Ir substituting for Pt in free-standing monolayer 1T-PtS2 by r2SCAN+rVV10 + SOC (remark: such values missed their lab check) → transition level above valence band (+1/0) -0.20 eV, transition level below conduction band (+1/0) 2.22 eV, transition level relative to the vacuum level (+1/0) -6.80 eV, transition level above valence band (0/-1) 0.96 eV, transition level below conduction band (0/-1) 1.05 eV, transition level relative to the vacuum level (0/-1) -5.64 eV
amorphous InGaZnO4 of low density (4.75 g/cm³), In atom (neighbours O at 2.07, 2.08, 2.11, 2.12 and 2.22 Å; nearest metal Zn at 3.12 Å; 2.6 Å from the defect) at interstitial H (charge 0; as H on metal; nearest metals In at 2.3 Å, In at 2.5 Å, In at 2.6 Å, Ga at 2.7 Å and In at 2.8 Å) by HSE06 on r2SCAN geometries (remark: a learned potential made the glass; the structure isn't a minimum in HSE06; this form is never the stable one in HSE06) → net s spin on the atom (in its PAW sphere) -0.004 electrons, net p spin on the atom (in its PAW sphere) -0.004 electrons, net d spin on the atom (in its PAW sphere) 0.000 electrons
dried amorphous SiO2 substrate with exposed, strained silicon sites and 1.4 × 10¹⁴ free OH groups per cm², O atom (bonded to H and C; accepting an H bond from O, donating an H bond to O) of intact adsorbed tBuCOOH, θ = 0.69 nm⁻² by HSE06 ΔSCF on r2SCAN+rVV10 geometries (remark: its lab check passed, but had no case like this; one small patch, and a learned potential made the glass; the surface is metastable, as it has a lower form; at best metastable, as a reacted form is lower) → core-level O 1s binding energy (from the vacuum level of the adsorbate-free surface, calibrated to one measured line) 539.98 eV, core-level O 1s binding-energy shift (relative to the substrate's own line) 1.83 eV
Al(CH3CH(CH2)CH3)Br2 adsorbed on Al/Sc-terminated Al3Sc(111) by rev-vdW-DF2 → zero-point energy change on adsorption -0.02 eV, net Bader charge on the adsorbate -0.86 e, work function change on adsorption (one adsorbate per 1.16 nm²) -0.01 eV, highest harmonic wavenumber of the adsorbate 3003 cm-1
adsorbed CH3C(CH2)CH3 on Si-terminated TaSi2(10-12) by r2SCAN+rVV10//rev-vdW-DF2 (remark: the same calculation in rev-vdW-DF2 missed its lab check) → adsorption energy (negative if bound) -1.12 eV, formation energy (against CH4(g) and H2(g)) 2.58 eV
wurtzite aluminum nitride (P6_3mc, hexagonal), As_Al, direction-averaged, q = +2, n_def = 1e20 cm⁻³, carrier-phonon scattering not included by PBEsol (partly with r2SCAN force constants) + T-matrix and Boltzmann transport (remark: the same calculation in r2SCAN missed its lab check on dopants that give free carriers; the defect's scattering is probably a little low) → reduction of the lattice thermal conductivity at 300 K 48 %, added thermal resistivity at 300 K 2.9 m K/kW
an O dangling bond (backed by one Si) with Cl in place of the O near the interface of SiO2 on Si(001), 4.0 Å into the amorphous SiO2 from interface 1 by HSE06 hybrid DFT (remark: one site in one model; shallow levels aren't counted) → stable charge across the gap of Si 0.00 e
CCHCHCCCO(a) → CCHCHCC(a) + CO(a) on the iridium (211) surface by r2SCAN+rVV10//rev-vdW-DF2 (remark: not checked against measurements) → reaction energy (each species adsorbed separately) -1.53 eV
SiF2CH3(ads) → SiFCH3(ads) + F(ads) on NbSi2(10-12) by non-spin-polarized r2SCAN+rVV10//rev-vdW-DF2 (remark: the same calculation in rev-vdW-DF2 missed its lab check; these minima needn't be the lowest) → forward barrier from the local minimum just before the transition state 0.088 eV, reverse barrier from the local minimum just after the transition state 0.073 eV
amorphous TiO2 surface bearing 4.1 OH groups per nm², reaction O-H* + HfCl4 → O-HfCl3* + HCl at a full inhibitor layer of aniline (bound by aniline + OH* → C6H6N* + H2O; 2.7 per nm²), 1.46 nm² slab cell, gas phase at 10 Pa by transition-state theory on r2SCAN+rVV10 (remark: not checked against measurements; one patch of a glass that a learned potential made; with estimated vibrations) → log10 of the prefactor of desorption of the gaseous product in s⁻¹ (250 °C) 15.8
bond scission in a free SnF3(OH) molecule to form SnF3 and OH by PBE0-D3(BJ)//ωB97X-D3(BJ) (remark: not checked against measurements) → bond dissociation energy at 0 K 3.48 eV
isolated neutral Rb–W diatomic system, unrestricted formalism, lowest electronic state obtained by scalar-relativistic r2SCAN → expectation value of S² (1.4 Å apart) 3.77, expectation value of S² (1.5 Å apart) 3.77, expectation value of S² (1.6 Å apart) 3.77, expectation value of S² (1.8 Å apart) 8.78, expectation value of S² (2 Å apart) 8.80, expectation value of S² (2.2 Å apart) 8.82
amorphous HfO2 with 6.7 OH per nm², reaction Hf(NMe2)4 → HfC8H24N4(H)* (in which the surface's O-H bond parts, with what it took from the surface in brackets; Hf(NMe2)4 = tetrakis(dimethylamido)hafnium) at a full inhibitor layer of chlorotrimethylsilane (bound by SiMe3Cl + H* → SiC3H9* + HCl; 2.5 per nm²), 1.19 nm² cell by rev-vdW-DF2//r2SCAN+rVV10 (remark: not checked against measurements; one patch of a glass that a learned potential made) → transition-state energy (relative to the separated reactants) -0.28 eV, activation barrier (from the adsorbed state) 0.46 eV, shift of the transition-state energy by the inhibitor (inhibited less uninhibited surface, each at its best site) 1.60 eV
Zn0.67Mg0.33O (wurtzite), Y content 8.33% of cation sites, compensating cation vacancies 4.17% of cation sites, σ = 0, Zn26Mg16Y4O48 SQS (one configuration), lowest path found for P reversal of 48 f.u., no constraint on the path by r2SCAN+rVV10 (remark: not checked against measurements) → switching barrier 39.8 meV per formula unit
(100) surface of β-ZrF4, reaction Zr* + 4 F* + THF(g) → Zr vacancy + ZrF4(THF)(g) at a top Zr atom (originally bonded to 6 F), simulation cell with a 1.54 nm² cross-section parallel to the surface by RPBE//r2SCAN+rVV10 (remark: not checked against measurements) → overall reaction energy per atom removed 0.17 eV
tetragonal TaTiN2 (I4_1/amd, tetragonal), W_Ta, chemically ordered alloy by r2SCAN meta-GGA (remark: not checked against measurements) → solution energy (against bulk W and bulk Ta) 1.98 eV
interstitial O in a non-crystalline In-Ga-Zn mixed oxide (In:Ga:Zn = 5:1:3 by moles of metal), site with a peroxo group for q = 0, binding Zn (1.97 Å) and In (2.35 Å) through one O, and two In (2.11, 2.16 Å) through the other by HSE06 (relaxed in HSE06) (remark: a learned potential made the glass; not checked against measurements, and a related check on crystals missed; one site in one model) → effective correlation energy U -0.28 eV
otherwise H-saturated Ge(001)(2×1), reaction SiH2(g) → SiH2* (addition to dangling bonds; the Si atom bridges the two sites) at the two atoms of one dimer (bare Ge and bare Ge), cell cross-section 2.56 nm² parallel to the surface by r2SCAN+rVV10 → length of the new Si-Ge bond in the product (shorter of two) 2.36 Å, length of the new Si-Ge bond in the product (longer of two) 2.36 Å
Mo/Cu(100) (single adatom, 1.5% biaxial compression) by RPBE (remark: not checked against measurements) → hopping diffusion barrier in the easiest direction 0.419 eV
amorphous ternary oxide containing gallium and zinc in a mole ratio of 1 to 2, Zn atom (bonded to 3 O and 1 H; to 4 O without the defect; 1.75 Å from the defect) at an O vacancy holding one H (charge +1; as H on metal; the missing O was bonded to 4 Zn; nearest metals Zn at 1.8 Å, Zn at 2.0 Å, Zn at 2.5 Å, Zn at 3.0 Å and Ga at 3.0 Å) by r2SCAN meta-GGA (remark: not checked against measurements; a learned potential made the glass; without the cell's charged background, about 0.2 eV higher per unit of positive charge; with the core hole its sign may differ) → initial-state Zn 1s binding-energy shift (relative to its element's mean in the defect-free film) 0.38 eV, initial-state Zn 1s binding-energy shift (relative to the same atom without the defect) 0.48 eV
reaction dmpd* + O* → CH3C(CH2)CC(CH2)CH3* + OH* on Ru(10-11), dmpd: 2,4-dimethylpentadienyl by harmonic transition-state theory on rev-vdW-DF2 (remark: this method missed its lab check on barriers) → log10 of the forward rate constant in s⁻¹ (200 °C, per site at unit coverages) -0.3, log10 of the forward rate constant in s⁻¹ (300 °C, per site at unit coverages) 2.1, log10 of the forward rate constant in s⁻¹ (400 °C, per site at unit coverages) 3.8, log10 of the backward rate constant in s⁻¹ (300 °C, per site at unit coverages) 2.9
In-Ga-Zn oxide (amorphous, 2:1:1 metal atomic ratio), defect-free quenched configuration #1 by HSE06 ΔSCF on r2SCAN geometries (remark: such values missed their lab check; a learned potential made the glass) → change in the mean binding-energy difference O 1s less In 3d (relative to crystalline In2O3) -0.03 eV, change in the mean binding-energy difference O 1s less Ga 2p (relative to crystalline β-Ga2O3) -0.30 eV, change in the mean binding-energy difference O 1s less Zn 2p (relative to crystalline ZnO) -0.43 eV
NH adsorbed on the silicon-terminated (112) face of tetragonal MoSi2 already carrying 16.9 silicon adatoms per square nanometer, 1.24 nm² of surface per periodic cell by RPBE//rev-vdW-DF2 (remark: the same calculation in rev-vdW-DF2 missed its lab check on clean surfaces; the surface itself rearranges; the layer rearranges into a lower form than its reference) → formation energy (against NH3(g) and H2(g)) -0.70 eV, change in adsorption energy from the clean surface (positive if weaker) -0.58 eV
non-crystalline Si3N4 with 4.3 surface NH2 and 4.3 surface NH per square nanometer, reaction PH2(tBu) → C4H10P* + H* (by P-H scission, with the H going to the surface's N, opening one of the surface's Si-N bonds; PH2(tBu) = (tert-butyl)phosphine), cell footprint 1.16 nm² by ωB97M-V//r2SCAN+rVV10 (remark: r2SCAN+rVV10 missed its lab check on barriers; its edge-sharing tetrahedra may be unusually reactive; one patch of a glass that a learned potential made; the slab has a lower form) → activation barrier (from the adsorbed state) 1.89 eV, transition-state energy (relative to the separated reactants) 1.30 eV